Sc₆OsO₁₂ (R3̄, No. 148) was studied in HSE06, where its calculated least direct gap equals 1.44 eV.